- Sr3MnN3 in P6_3/m, #176: MS-PBEl magnetization M 0.17 Bohr magnetons per atom
- UPdIn in P-62m, #189: DFT (PBEsol) magnetization M 0.77 Bohr magnetons per atom [experiment: saturation moment per atom 0.1 μB (ZrNiAl type, single crystal, square-up +-++- structure below 8.5 K, neutron diffraction)]
- VPt2S6 in P-3m1, #164: HSE12s magnetization M 0.12 Bohr magnetons per atom
- BaVAs2O8 in C2/m: hybrid DFT (HSE06) magnetization M 0.08 Bohr magnetons per atom
- CoPtZnO4 in Imma, #74: DFT (r2SCAN) magnetization M 0.43 Bohr magnetons per atom
- HfCrNi6 in Pmm2, #25: DFT (r2SCAN) magnetization M 0.00 Bohr magnetons per atom
- Rb2UBr6 in Fm-3m, #225: HSE06+SOC magnetization M 0.17 Bohr magnetons per atom
- Li2BaCrO4 in I-42m, #121, up-down-up-down spin configuration: DFT (PBEsol) magnetization M 0.00 Bohr magnetons per atom
- NbMnAl in P63/mmc, spins alternating (0001) planes: hybrid DFT (HSE06) magnetization M 0.00 Bohr magnetons per atom
- Ti4CoCu8Al3 in P4/mmm, #123, at 8 GPa: optB88-vdW magnetization M 0.21 Bohr magnetons per atom
- cupric molybdate-III, ε_biax = -2% in the (001) plane: DFT (r2SCAN) magnetization M 0.17 Bohr magnetons per atom
- LaMnNP in P4/nmm, +3% biaxial strain in the (001) plane: PBEsol+SOC magnetization M 0.11 Bohr magnetons per atom